Simulation summary

When aluminum interstitial migration in alpha-quartz GeO2 (path: the lowest for long-range travel along one line, charge +3) is calculated with DFT (PBEsol) (remark: a rival form or path lies close; not checked against measurements), the lowest principal value of the saddle's elastic dipole less the ground state's orientation average (positive if it expands the crystal) is -3.4 eV, the middle principal value of the saddle's elastic dipole less the ground state's orientation average (positive if it expands the crystal) is -0.1 eV and the highest principal value of the saddle's elastic dipole less the ground state's orientation average (positive if it expands the crystal) is 1.4 eV.
When niobium-vacancy-assisted migration of niobium-site titanium in body-centered cubic Nb (path: the lowest for long-range travel) is calculated with RPBE (remark: a rival form or path lies close; an unconfirmed saddle; the same calculation in PBEsol missed its lab check), the lowest principal value of the saddle's elastic dipole less the ground state's orientation average (positive if it expands the crystal) is -4.7 eV, the middle principal value of the saddle's elastic dipole less the ground state's orientation average (positive if it expands the crystal) is 1.8 eV and the highest principal value of the saddle's elastic dipole less the ground state's orientation average (positive if it expands the crystal) is 2.1 eV.
We ran DFT (r2SCAN) on Au migration by the vacancy mechanism in rock-salt TaC [Fm-3m] (path: the lowest for long-range travel, on Ta's site, paired with a vacancy of Ta) (remark: a rival form or path lies close; not checked against measurements) and found that its lowest principal value of the saddle's elastic dipole less the ground state's orientation average (positive if it expands the crystal) is 2.3 eV, its middle principal value of the saddle's elastic dipole less the ground state's orientation average (positive if it expands the crystal) is 5.3 eV and its highest principal value of the saddle's elastic dipole less the ground state's orientation average (positive if it expands the crystal) is 12.2 eV.
We ran hybrid DFT (HSE06) on nitrogen interstitial migration in c-BAs (path: the lowest for long-range travel, charge +1) (remark: not checked against measurements) and found that its lowest principal value of the saddle's elastic dipole less the ground state's orientation average (positive if it expands the crystal) is -9.2 eV, its middle principal value of the saddle's elastic dipole less the ground state's orientation average (positive if it expands the crystal) is -3.7 eV and its highest principal value of the saddle's elastic dipole less the ground state's orientation average (positive if it expands the crystal) is 8.6 eV.